bare Ru(0001), reaction Ru(dmbd)(CO)3 → C9H9O3Ru* + H* (by C-H scission; Ru(dmbd)(CO)3 = tricarbonyl(2,3-dimethylbutadiene)ruthenium) at a full inhibitor layer of pyridine (bound by pyridine → pyridine*; 2.5 per nm²), 1.57 nm² cell by r²SCAN+rVV10 => Bader charge of the reacting Ru atom at the transition state 0.12 e, Bader charge of the reacting C atom at the transition state -0.29 e, Bader charge of the reacting H atom at the transition state -0.03 e